MnSb3(PO4)6 [P1] by r2SCAN+U shifted to the HSE06 gap -> refractive index at long wavelengths 1.65, electronic permittivity 2.72, refractive index at 589 nm 1.67, birefringence at long wavelengths 0.034, birefringence at 589 nm 0.040, Abbe number 49
BaY2O4 (barium yttrium oxide) [Fd-3m] by r2SCAN shifted to the HSE06 gap -> refractive index at long wavelengths 1.87, electronic permittivity 3.50, refractive index at 589 nm 1.90, Abbe number 38, onset of direct absorption at 1 per μm 5.41 eV, computed onset above band gap 0.60 eV
Mg14FeCrO16 [Pmmm] by r2SCAN+U shifted to the HSE06 gap -> refractive index at long wavelengths 1.74, electronic permittivity 3.02, refractive index at 589 nm 1.76, birefringence at long wavelengths 0.013, birefringence at 589 nm 0.019, Abbe number 39
BeAs2 [P21/c] by r2SCAN shifted to the HSE06 gap -> refractive index at long wavelengths 3.16, electronic permittivity 9.99, refractive index at 589 nm 3.50, birefringence at long wavelengths 0.135, birefringence at 589 nm 0.301, onset of direct absorption at 1 per μm 1.61 eV